crystal, symmetry, case, theory, remark, result
gaseous PO2H, -, name: hydridodioxophosphorus, r2SCAN-D4//ωB97X-D3(BJ), not checked against measurements, vertical ionization energy 12.53 eV; adiabatic ionization energy 12.17 eV; adiabatic electron affinity 1.34 eV; anion vertical detachment energy 2.25 eV
Zr, P6_3/mmc, silicon in an interstitial position, r2SCAN, not checked against measurements, solution energy (against bulk Si) 0.22 eV
a Si dangling bond (backed by three N) near the interface of Si3N4 on the polar faces of GaN, -, "5.1 Å into the amorphous Si3N4 from interface 2, the N face, (000-1), of GaN against Si3N4, total charge 0, reaction: Si• + HF → Si-F + H", RPBE + transition-state theory with a kT/h prefactor, "one path at one site in one model; a higher saddle may be missing; more than one step, with one saddle converged; not checked against measurements", log10 of the zero-point-corrected reverse rate per second (at 125 °C) 8.6; log10 of the zero-point-corrected reverse rate per second (at 400 °C) 10.6
clean (100) surface of TiN, -, "reaction MoF6 → MoF5* + F* at a full inhibitor layer of acetylacetone (enol) (bound by Hacac → C5H7O2* + ½ H2; 3.4 per nm²), slab cell with a surface area of 1.78 nm²", rev-vdW-DF2//r2SCAN+rVV10, not checked against measurements; the top may be a constrained point on the way into the layer, "transition-state energy (relative to the separated reactants) -0.03 eV; shift of the transition-state energy by the inhibitor (inhibited less uninhibited surface, each at its best site) 3.59 eV"